DFT results

hexagonal BN (boron nitride) in P63/mmc, layered hexagonal structure, in shear on (0001) along [1-100], other stresses relaxed by r2SCAN+rVV10 → separation of the boron–nitrogen neighbours most extended by the load when sheared to 8.2% strain 1.443 Å, separation of the boron–nitrogen neighbours most extended by the load when sheared to 8.8% strain 1.443 Å, separation of the boron–nitrogen neighbours most extended by the load when sheared to 9.6% strain 1.443 Å, separation of the boron–nitrogen neighbours most extended by the load when sheared to 10.5% strain 1.443 Å